r²SCAN+rVV10 run on orthorhombic SrLaAuTe3 (space group Pnma) finished: conduction-band effective mass = 0.77 m₀
r²SCAN+rVV10 run on rhombohedral RbK2Ag3P2 (space group R-3m) finished: conduction-band effective mass = 0.31 m₀